First-principles data

Y3RhGe3 (P-1), As substituting for Ge (next to 1 Ge, 3 Rh and 5 Y), 1 in 12 by HSE12s -> density of states within about 0.4 eV of the Fermi energy 0.429 states/eV per atom
RuNi4Si10 (C2/m), Pt substituting for Ni (site 2 of 2), 1 in 12 by DFT (PBEsol) -> density of states within about 0.4 eV of the Fermi energy 0.262 states/eV per atom